Simulation summary

Task: estimate the GGA-PBEsol result for Cd2SnSe4 (cadmium tin selenide) (I-4).
Answer: hole conductivity effective mass (directional harmonic mean) 0.197 mₑ

Q: What does PBEsol+DMFT give for L12 NbRu3 (Pm-3m)?
A: The max. long-lived d moment (PM state) is 0.165 μ_B and the largest equal-time local magnetic moment of any d shell is 1.704 μ_B.

Task: estimate the HSE result for the Sn_Si defect in BaCuAlSi2 (barium copper aluminum silicide) (I-4m2) (1 out of 10).
Answer: electronic density of states near the Fermi level (within about 0.4 eV) 0.184 states/eV per atom

Task: estimate the HSE06+D3(BJ) result for a 2D sheet of UB2O6 (C2) (number of layers: 2).
Answer: calculated minimum vertical band gap 4.861 eV

Q: What does HSE give for SrPdZnSn2 (P4/nmm)?
A: The calculated energy gap is 0.00 eV.

Task: estimate the GGA-PBEsol result for a (110)-oriented film of intermetallic Cu4Al (≈12-Å-thick layer, film plane {210} in the underlying cubic frame, outermost Cu exchanged for Pt).
Answer: mean nearest-neighbour distance 2.500 Å, thickness excluding van der Waals radii 11.26 Å and nearest-neighbour separation between a substitutional atom and the host film 2.460 Å

Task: estimate the r²SCAN result for intermetallic Sc3RhAu2 (P4/mmm).
Answer: formation energy -0.93 eV/atom

Q: What does SevenNet-l3i5 (machine-learned potential) give for HfCoSi3 (hafnium cobalt silicide) (Cmmm)?
A: The formation energy is -0.59 eV/atom.

Task: estimate the GGA-PBEsol result for HfTaMn2 (P4/mmm).
Answer: bulk modulus B 213 GPa

Task: estimate the HSE03 result for the (110) surface plane of Hf5Te4 (hafnium telluride) (I4/m) (7.5 Å thick).
Answer: electronic density of states near the Fermi level (within about 0.2 eV) 0.235 states/eV per atom

Q: What does GGA-PBEsol give for the Au_Co defect in intermetallic NbRuCoAg (Pmmm) (1 out of 8)?
A: The substitution energy is -0.22 eV.

Task: estimate the vdW-DF result for the (110) surface of ScZr2Zn3 (P4/mmm) (9.3 Å film).
Answer: workfunction 3.11 eV

Task: estimate the HSE result for the (11-20) surface plane of MgBe2Zn2S5 (magnesium beryllium zinc sulfide) (R3m) (7.3 Å thick).
Answer: calculated minimum vertical band gap 4.157 eV

Task: estimate the sX-LDA result for S substituting for Se (3-fold site) in a sheet of Bi2Se2Te (25% S) (remark: doubtful).
Answer: electron affinity 4.74 eV

Task: estimate the HSE result for Sc2InGa4AlAs8 (Pm).
Answer: calculated energy gap 1.20 eV

Task: estimate the r²SCAN result for Hf substituting for Co in B20 CoSi (P213) (1 in 16).
Answer: substitution energy 3.11 eV